crystal & symmetry & system & functional & remark & result \\
\hline
Al$_{6}$C$_{3}$N$_{2}$ & R$\bar{3}$m, #166 & - & r2SCAN+rVV10 & - & magnetic moment 0.00 Bohr magnetons per atom \\
BiSeCl & Pnma, #62 & - & a photodiode's simulation (drift-diffusion, with HSE06's gap and AMSET on r2SCAN's bands) & - & photodiode f$_{3dB}$ 0.55 GHz; bandwidth × quantum efficiency 0.55 GHz; saturation photocurrent per unit area 104.2 A/cm²; photodiode quantum efficiency (QE) at 355 nm 100 % \\
RbCdGeAs$_{2}$ & P$\bar{1}$, #2 & - & DFT-HSE06 & - & calculated E$_{g}$^dir 1.44 eV \\
Ta$_{3}$Te$_{2}$ (tantalum telluride) & I4/mmm, #139 & - & DFT-r2SCAN & - & net transport spin polarization along the majority-spin direction 0.00 %; ħω_p (minimum over directions) 1.47 eV; intraband plasma frequency maximised over crystal directions 5.03 eV; product of bulk resistivity and electron mean free path 17.4 10⁻¹⁶ Ω m²; resistivity–mean free path product along the most favorable axis 12.3 10⁻¹⁶ Ω m²; highest ρλ among the transport axes 99.3 10⁻¹⁶ Ω m² \\
Sr5In2Bi6 & Pbam & - & DFT-r2SCAN & - & bulk modulus B$_{0}$ 31 GPa \\
HfTa3C4 & R-3m & - & DFT-r2SCAN & - & RMS Fermi velocity v$_{F}$,rms 7.55 10⁵ m/s; Drude plasma frequency for E ∥ a 6.23 eV; ω$_{p}$ (E ∥ b) 6.23 eV; c-axis plasma energy ħω_p 5.65 eV \\
pseudobrookite-type Al$_{2}$TiO$_{5}$ & - & - & DFT-r2SCAN & without LO-TO splitting & highest optical phonon frequency at Γ 896 cm-1 \\
Ag$_{3}$In$_{2}$ intermetallic & P$\bar{3}$m1, #164 & - & DFT-r2SCAN & - & crystal density 8.53 g/cm3; energy relative to competing phases 105 meV/atom; cohesive energy E$_{c}$ 2.63 eV atom⁻¹; N(E$_{F}$) 0.25 per eV per atom \\
Ta$_{2}$Te$_{9}$ (tantalum telluride) & P$\bar{1}$, #2 & - & AMSET without the carriers' screening of phonons (r2SCAN's bands fitted to HSE06's, with spin-orbit coupling) & - & fraction of electron scattering due to polar phonons in the pure crystal at 300 K 74 %; best-to-worst-axis S²σ ratio at 300 K from AMSET, at the electron concentration that maximizes the best-axis S²σ 7.3; maximum n-type power factor along the best axis at 300 K (AMSET) 30.3 μW/(cm K²); electrical conductivity σ calculated with AMSET for 10¹⁹ cm⁻³ electron doping at 300 K 36 S/cm; μ$_{e}$ (n = 10¹⁹ cm⁻³, 300 K, AMSET) 23 cm²/(V s) \\
CaPbTi$_{2}$O$_{6}$ (calcium lead titanium oxide) & P4/mmm, #123 & - & MPB, on r2SCAN with the gap of HSE06 & - & shortest anomalous-dispersion wavelength λ$_{min}$ of a waveguide 658 nm \\
rock-salt ScBi(100) slab & - & - & DFT-r2SCAN & - & specific surface energy 0.53 J m-2 \\
LiSn$_{4}$Se$_{5}$ (lithium tin selenide) & I4/m, #87 & - & r2SCAN+rVV10, from the optical spectrum & - & free-carrier plasma frequency ω$_{p}$ 3.40 eV \\
NaHf4N5 & Immm & - & DFT-r2SCAN & - & mean atomic volume 11.7 Å3/atom \\
Mn5SiC & Cmcm & - & DFT-r2SCAN & - & elastic shear modulus 97 GPa; Young modulus 235 GPa \\
Y$_{4}$AuGa$_{12}$ intermetallic & Im$\bar{3}$m, #229 & - & DFT-r2SCAN & - & bulk modulus B$_{0}$ 84 GPa \\
Fe$_{5}$Co$_{3}$ intermetallic & Im$\bar{3}$m, #229 & - & DFT-r2SCAN & - & elastic shear modulus 121 GPa; Young modulus 304 GPa \\
Sc7Co2Te2 & Imm2 & (011) surface & DFT-r2SCAN & - & specific surface energy 0.80 J m-2 \\
HfTcB2 & Pnma & - & DFT-r2SCAN & - & crystal density 10.85 g/cm3; energy relative to competing phases 62 meV/atom; cohesive energy E$_{c}$ 7.02 eV atom⁻¹; N(E$_{F}$) 0.36 per eV per atom \\
MgPd$_{5}$ intermetallic & R32, #155 & - & DFT-r2SCAN & - & r2SCAN product λ⟨ω²⟩ of EPC constant and mean square phonon frequency 81 meV²; α²F-weighted log-average phonon energy from r2SCAN 13.4 meV; thermodynamic critical magnetic field at 0 K 0 mT \\
CuCdAlS3 & Cm & - & DFT-HSE06 & - & magnetic moment 0.00 Bohr magnetons per atom \\
sulvanite-type Cu$_{3}$NbTe$_{4}$ & - & - & AMSET without the carriers' screening of phonons (r2SCAN's bands fitted to HSE06's, with spin-orbit coupling) & - & S (AMSET, n$_{e}$ = 10¹⁹ cm⁻³, T = 600 K) -504 μV K⁻¹; electron POP scattering rate at 600 K (undoped crystal) 19.9 per ps; fraction of electron scattering due to polar phonons in the pure crystal at 600 K 78 %; electrical conductivity σ calculated with AMSET for 10¹⁹ cm⁻³ electron doping at 600 K 55 S/cm \\
Y$_{3}$NiSn$_{2}$ intermetallic & Pnma, #62 & - & r2SCAN+rVV10 & - & width of the hyperbolic energy window 0.00 eV; metric chroma (C*) 5; lightness in CIE L*a*b* colour space 74; a* (+ red, − green) -1; CIE 1976 colour parameter b* 5; smallest eigenvalue of the plasma frequency tensor 1.19 eV \\
Ho$_{3}$NTe$_{3}$ & Pnma, #62 & - & DFT-HSE06 & 4f levels left out & calculated E$_{g}$^dir 0.94 eV \\
BiBr2Cl & C2/m & - & HSE06+D3 & - & calculated electronic band gap 3.58 eV \\